DFT results

With PBE+D3(BJ), we obtain for GaBP2 (space group P3m1) a m_e* of 0.32 m₀.
With GLLB-SC, we obtain for BaSrSi2N4 (space group Cmc21) a m_e* of 0.44 m₀.
Calculations on a two-dimensional crystal of monoclinic Sn2GeS2Se4 (space group Cm) (1 ML) with DFT (LDA) yield a m_e* of 0.34 m₀.
With DFT-PBE, we obtain for Ba2SrSn3O9 (space group P-3m1) a m_e* of 0.15 m₀.
With DFT-PBEsol, we obtain for monoclinic Ga3Al3As2N4 (space group Cm) a m_e* of 0.16 m₀.
Calculations on monoclinic GaAl3As2SbP (space group Pm) with PBE+D3 (remark: doubtful) yield a m_e* of 0.19 m₀.
Calculations on monoclinic W2Mo3S3Se7 (space group Cm) with optB88-vdW (remark: doubtful) yield a m_e* of 0.64 m₀.
Calculations on a sheet of 2H-WSSe (space group P63mc) (3 layers) with DFT-PBE (remark: doubtful: the gap is so narrow that the bands may be inverted) yield a m_e* of 0.59 m₀.
Calculations on tetragonal B8As4BiSb3 (space group I-4m2) with DFT-PBE yield a m_e* of 0.31 m₀.
With DFT (LDA), we obtain for monoclinic Ga4TeSeS2 (space group Cm) a m_e* of 0.17 m₀.
With rev-vdW-DF2, we obtain for a two-dimensional crystal of tetragonal SnPb3O4 (space group I4mm) (thickness of 2 layers) a m_e* of 0.51 m₀.
With DFT-PBEsol, we obtain for orthorhombic Rb2Sn2Cl5Br (space group Cmmm) a m_e* of 0.19 m₀.
Calculations on triclinic AgAlCl4 (space group P-1) with DFT (LDA) yield a m_e* of 0.37 m₀.
With PBE+D3(BJ), we obtain for a two-dimensional crystal of trigonal ZrSSe (space group P3m1) (thickness of 3 layers) a m_e* of 0.43 m₀.
Calculations on monoclinic YNbO4 (space group P2/c) with DFT-PBE yield a m_e* of 1.99 m₀.
With RPBE+D3, we obtain for Bi2TeSSe (space group Pm) a m_e* of 0.17 m₀.
With r2SCAN+D3(BJ), we obtain for hexagonal Hg3AsSe3SI (space group P63mc) a m_e* of 0.24 m₀.
Calculations on TaNbBr5Cl3 (space group P1) with PBE+D3(BJ) yield a m_e* of 1.93 m₀.
Calculations on monoclinic ScInAl2N4 (space group Pm) with DFT-r2SCAN yield a m_e* of 0.27 m₀.
Calculations on monoclinic ScAl3O6 (space group Cm) with DFT-PBEsol (remark: doubtful) yield a m_e* of 1.56 m₀.
With r2SCAN+D3(BJ), we obtain for rhombohedral ZnGa2S4 (space group R-3m) a m_e* of 0.22 m₀.
Calculations on tetragonal MgHgCd2Te4 (space group I-4) with WC yield a m_e* of 0.06 m₀.
With DFT (LDA), we obtain for SnGe2SeTe2 (space group P3m1) (remark: doubtful: the gap is so narrow that the bands may be inverted) a m_e* of 0.19 m₀.
Calculations on orthorhombic WCr2Si6 (space group C222) with DFT-r2SCAN (remark: doubtful) yield a m_e* of 0.81 m₀.
Calculations on Sn2GeSe6 (space group C2/m) with SCAN yield a m_e* of 0.33 m₀.
Calculations on a sheet of BN (space group Fmm2) (3 layers) with GLLB-SC yield a m_e* of 0.48 m₀.
With DFT-PBEsol, we obtain for orthorhombic Sr2Ca2SnGe (space group Pmn21) a m_e* of 0.21 m₀.
With DFT-PBEsol, we obtain for triclinic Mo3WO12 (space group P1) a m_e* of 0.84 m₀.
With optB88-vdW, we obtain for tetragonal Rb4SeS (space group P4/mmm) a m_e* of 0.31 m₀.
With DFT-PBEsol, we obtain for tetragonal Sr2HfTiO6 (space group I4/m) (remark: doubtful) a m_e* of 0.77 m₀.
Calculations on rhombohedral Na2Sr6BiSbO12 (space group R-3) with PBE+D4 yield a m_e* of 0.60 m₀.
With DFT-PBEsol, we obtain for BaAl2TiO6 (space group R-3) a m_e* of 2.30 m₀.